First-principles data

Crystal  Space group  System  Method  Electron effective mass [m_e]
Sc2SeSF2  Pmm2, no. 25  superlattice, 3/3 stacking  DFT-HSE06  0.44
Cs2Tl2NiPdSe4  Pmm2, no. 25  superlattice, 1/1 stacking  r²SCAN+rVV10  0.58